Formula  Space group  Case  Functional  Result  measured
orthorhombic HfZr₂  Cmcm  -  r²SCAN  energy of formation 0.01 eV per atom  -
Sr2NiTiO6  Fm-3m  -  r2SCAN+U  net moment 0.00 μB per atom  -
Ca2Ga2Se2S3  P-3m1  (0001) surface  r2SCAN+rVV10  semilocal electron affinity 4.62 eV; semilocal ionisation energy 5.90 eV  -
rhombohedral NaLuO₂  R3̄m  -  r²SCAN  volume 13.2 Å³ per atom  -
α-LiGaO₂  -  -  r²SCAN  energy of formation -2.17 eV per atom  -
tetragonal Y₂Ni₂PbBi  P4̄m2  -  r²SCAN  volume 22.5 Å³ per atom  -
monoclinic PbSnGe₂S₄  Pm  -  rev-vdW-DF2  net moment 0.00 μB per atom  -
hexagonal Au₃O  P6₃/m  -  r²SCAN  calculated band gap 0.00 eV  -
monoclinic Ba₄Cu₂O₇  C2/m  -  r²SCAN  density 6.29 g/cm³; cohesive energy 4.81 eV/atom; states at Fermi level 0.255 per eV per atom  -
(211) B2 HfPt surface  Pm3̄m  -  GGA-PBE  surface energy 1.33 J/m²  -
tetragonal Lu₂Pd  I4/mmm  compare: structure  DFT-LDA  calculated band gap in LDA 0.00 eV  -
orthorhombic CdSO₄  Cmcm  -  r²SCAN  density 4.73 g/cm³; energy above competing phases 6 meV/atom; cohesive energy 4.09 eV/atom  CdSO4 (orthorhombic, Pmn21): density = 4.691 g/cm³
AlN: AlN with 3 N, 1 Sc and 1 Si added, and 2 Al removed, in charge state +1, structure f298fe  -  -  Ours   (PBEsol)  energy from the start 0.02 eV  -
WSe₂–WS₂ alloy (10% WS₂) doped with Nb to 10^19.42 cm⁻³ and grown at 1025 °C at anion share 0  -  -  VASP (PBEsol with hybrid band edges)  log10 of the holes per cm³ 18.53; log10 of the solubility per cm³ 20.53; supersaturation -0.661 eV  -
KAg2TaS4  I-42m  -  HSE  calculated least direct gap 1.57 eV  -
tetragonal NaLaBe₄N₄  I422  -  r²SCAN  energy of formation -1.13 eV per atom  -
gahnite (ZnAl₂O₄)  -  -  GGA-PBEsol  energy of formation -2.69 eV per atom  formation enthalpy = -493.6 kcal/mol (gahnite, 298 K)
(104) tetragonal Ni₃OsIr₂Pt₂ surface  P4/mmm  -  RPBE  adsorption energy of N by RPBE -0.46 eV; adsorption energy of O by RPBE 0.36 eV; adsorption energy of N less that of O by RPBE -0.82 eV  -
orthorhombic Ba₂LuIn₃O₈  Pmc2₁  -  r²SCAN  binding energy of a hydrogen-like donor 24.20 meV; orbital radius of a hydrogen-like donor 19.7 Å; static permittivity that screens a point charge 14.9  -
HfO2: monoclinic HfO2 with 1 C and 4 H added, in charge state +2, structure 0f72a0  -  -  Ours   (PBEsol)  energy from the start -0.14 eV  -
tetragonal GaSbO₄  P4̄2₁m  -  optB86b-vdW  density 6.39 g/cm³; energy above competing phases -92 meV/atom  GaSbO4 (rutile, P42/mnm): density = 6.54 g/cm³
HT-TiPtGe  Pnma  -  r²SCAN  energy of formation -0.84 eV per atom  -
orthorhombic BaI₂·H₂O  Pnma  -  r²SCAN  density 4.47 g/cm³; energy above competing phases -16 meV/atom; cohesive energy 3.62 eV/atom  -
MgSiI4  P2/c  -  r2SCAN+rVV10  energy of formation -0.63 eV per atom  -
rhombohedral Cs₂Rh₃Pb₅  R3̄m  -  GGA-PBE  density 8.29 g/cm³; cohesive energy 3.46 eV/atom; states at Fermi level 0.64 per eV per atom  -
(101) tetragonal YSc₄CO₄ surface  I4/m  -  r²SCAN  surface energy 1.37 J/m²  -
cubic Ba₂OsH₆  Fm3̄m  H self-interstitial (Hᵢ)  r2SCAN, against HSE06's band edges  defect's deepest level, from the nearer band edge 1.07 eV; interstitial hydrogen's donor level below the conduction-band bottom 1.07 eV; defect's acceptor level, above the valence-band top 2.03 eV  -
Sr2CrNpO6  I4/m  -  r2SCAN+U  largest atomic moment 2.41 μB; magnetisation 0.00 T; lead of parallel spins over the best other order -10 meV per magnetic atom  -
cubic LaPtSb  F4̄3m  -  r²SCAN  energy of formation -1.30 eV per atom  -
monoclinic BiCdO₂Cl  P2₁/m  -  r2SCAN+rVV10  density-of-states mass of the electrons 0.61 mₑ; electron mass in the lightest direction 0.51 mₑ; electron mass in the heaviest direction 0.71 mₑ; electrons' distance to the next band at their edge 1.09 eV; density-of-states mass of the holes 2.83 mₑ; hole mass in the lightest direction 1.11 mₑ  -
YScZr3Te  Cmcm  -  r²SCAN  net moment 0.00 μB per atom  -
Ni4SiP  Pmn21  (120) surface  PET-MAD  transition-state energy for splitting H2 by a learned potential, which relaxed the structures -0.21 eV; adsorption energy of whole H2 by a learned potential, which relaxed the structures -0.28 eV; energy of H2's fragments side by side by a learned potential, which relaxed the structures -0.68 eV  -